Crystal & Symmetry & System & Method & Remark & Carbon-13 contact hyperfine coupling [MHz] & Axial component b of the carbon-13 hyperfine tensor (A∥ = a + 2b) [MHz] & Voronoi atomic spin population ρ [electrons] \\
\hline
C & Fd-3m & vacancy of C, charge +1, spin 1/2, about C2v symmetry, nucleus: C with 4 C at 1.54 to 1.56 Å, 2.42 Å from the atom with the most spin, mean of 4 alike & PBEsol on HSE06 geometries & - & 20.3 & 3.32 & 0.025 \\
4H-carborundum & - & W incorporated on the Si sublattice (W$_{\mathrm{Si}}$), 4H polytype, charge -1, spin 3/2, on the hexagonal site of Si, about C3v symmetry, nucleus: C with 4 Si at 1.88 to 1.91 Å, 4.74 Å from the atom with the most spin, mean of 3 alike & PBEsol on HSE06 geometries & a mean over unlike nuclei or directions & 11.6 & 0.53 & 0.021 \\